Calculated properties

two-atom system of uncharged Lu and Ta in free space, most stable electronic state found, E = 0 for the dissociated atoms
functional: scalar-relativistic r2SCAN
remark: not checked against measurements
interaction energy (0.4 Å apart): 9855.8 eV
interaction energy (0.45 Å apart): 6843.2 eV
interaction energy (0.5 Å apart): 4835.1 eV
interaction energy (0.6 Å apart): 2474.5 eV
interaction energy (0.7 Å apart): 1319.7 eV
interaction energy (0.8 Å apart): 742.7 eV

two-atom system of uncharged Hf and Hg in free space, most stable electronic state found, E = 0 for the dissociated atoms
functional: scalar-relativistic PBE0
remark: not checked against measurements
interaction energy (0.45 Å apart): 7611.6 eV
interaction energy (0.5 Å apart): 5349.7 eV
interaction energy (0.6 Å apart): 2716.7 eV
interaction energy (0.7 Å apart): 1494.3 eV
interaction energy (0.8 Å apart): 859.8 eV
interaction energy (0.9 Å apart): 511.6 eV